Q: What does r2SCAN+rVV10 give for monoclinic Cs6AlAs3 (space group P21/m)?
A: The average Bader charge of Cs is 0.67 e, the average Bader charge of Al is 1.72 e and the average Bader charge of As is -1.90 e.

Q: What does r2SCAN give for La2ScPt3Si4 (space group P-4m2)?
A: The average Bader charge of La is 1.59 e, the average Bader charge of Sc is 1.53 e, the average Bader charge of Pt is -1.80 e and the average Bader charge of Si is 0.17 e.

Task: estimate the r2SCAN result for monoclinic Co4Ni8Rh (space group C2/m).
Answer: average Bader charge of Co 0.21 e, average Bader charge of Ni -0.06 e and average Bader charge of Rh -0.38 e

Task: estimate the r2SCAN result for tetragonal YPd2Au (space group P4/mmm).
Answer: average Bader charge of Y 1.78 e, average Bader charge of Pd -0.51 e and average Bader charge of Au -0.75 e

Task: estimate the r2SCAN result for orthorhombic CsNiHfS3 (space group Cmcm).
Answer: average Bader charge of Cs 0.82 e, average Bader charge of Ni 0.48 e, average Bader charge of Hf 2.19 e and average Bader charge of S -1.16 e

Q: What does r2SCAN give for Zn4In2O7 (space group P63/mmc)?
A: The average Bader charge of Zn is 1.29 e, the average Bader charge of In is 1.95 e and the average Bader charge of O is -1.29 e.

Q: What does r2SCAN give for La2Fe2Si2C (space group C2/m)?
A: The average Bader charge of La is 1.54 e, the average Bader charge of Fe is -0.05 e, the average Bader charge of Si is -0.79 e and the average Bader charge of C is -1.41 e.

Q: What does r2SCAN give for monoclinic FePd6Ag3 (space group P21/m)?
A: The average Bader charge of Fe is 0.85 e, the average Bader charge of Pd is -0.20 e and the average Bader charge of Ag is 0.12 e.

Task: estimate the r2SCAN result for monoclinic ordered TaGa1.5Al0.5 (space group C2/m).
Answer: average Bader charge of Ta 0.06 e, average Bader charge of Ga -0.24 e and average Bader charge of Al 0.61 e

Q: What does r2SCAN+rVV10 give for tetragonal MgBi2 (space group P4/nmm)?
A: The average Bader charge of Mg is 1.49 e and the average Bader charge of Bi is -0.74 e.

Task: estimate the r2SCAN result for cubic Mg3Cu2Al (space group Fd-3m).
Answer: average Bader charge of Mg 1.40 e, average Bader charge of Cu -2.48 e and average Bader charge of Al 0.74 e

Task: estimate the r2SCAN result for FeCoNiZn (space group F-43m).
Answer: average Bader charge of Fe 0.36 e, average Bader charge of Co -0.15 e, average Bader charge of Ni -0.37 e and average Bader charge of Zn 0.16 e

Q: What does r2SCAN give for monoclinic Ca3B2N4 (space group C2/m)?
A: The average Bader charge of Ca is 1.51 e, the average Bader charge of B is 2.13 e and the average Bader charge of N is -2.20 e.

Task: estimate the r2SCAN+U+rVV10 result for HgFe2Br8 (space group C2/m).
Answer: average Bader charge of Hg 0.78 e, average Bader charge of Fe 1.41 e and average Bader charge of Br -0.45 e

Task: estimate the r2SCAN result for tetragonal YFe2Ge2 (space group I4/mmm).
Answer: average Bader charge of Y 1.68 e, average Bader charge of Fe 0.17 e and average Bader charge of Ge -1.01 e

Task: estimate the r2SCAN result for trigonal CaInIrO6 (space group P-31c).
Answer: average Bader charge of Ca 1.66 e, average Bader charge of In 1.98 e, average Bader charge of Ir 2.44 e and average Bader charge of O -1.01 e

Task: estimate the r2SCAN result for hexagonal BaAg6Sn4 (space group P-6m2).
Answer: average Bader charge of Ba 1.26 e, average Bader charge of Ag -0.23 e and average Bader charge of Sn 0.03 e

Task: estimate the r2SCAN result for Mg3In3Sn (space group P63/m).
Answer: average Bader charge of Mg 1.17 e, average Bader charge of In -0.95 e and average Bader charge of Sn -0.63 e

Task: estimate the r2SCAN result for orthorhombic Sc2Zn3In3 (space group Pmmm).
Answer: average Bader charge of Sc 1.41 e, average Bader charge of Zn -0.43 e and average Bader charge of In -0.51 e

Q: What does r2SCAN+rVV10 give for triclinic C10H8N4I4 (space group P-1)?
A: The average Bader charge of C is 0.29 e, the average Bader charge of H is 0.12 e, the average Bader charge of N is -0.89 e and the average Bader charge of I is -0.06 e.

Q: What does r2SCAN+rVV10 give for La4SnAsSe2 (space group P2/m)?
A: The average Bader charge of La is 1.59 e, the average Bader charge of Sn is -1.74 e, the average Bader charge of As is -1.76 e and the average Bader charge of Se is -1.42 e.

Task: estimate the r2SCAN result for La4Ni3Cu (space group Pmm2).
Answer: average Bader charge of La 1.14 e, average Bader charge of Ni -1.17 e and average Bader charge of Cu -1.05 e

Task: estimate the r2SCAN result for hexagonal MgZrAu (space group P63/mmc).
Answer: average Bader charge of Mg 1.48 e, average Bader charge of Zr 1.49 e and average Bader charge of Au -2.97 e

Q: What does r2SCAN give for monoclinic Zn2MnPd2O8 (space group C2/m)?
A: The average Bader charge of Zn is 1.40 e, the average Bader charge of Mn is 1.97 e, the average Bader charge of Pd is 1.52 e and the average Bader charge of O is -0.97 e.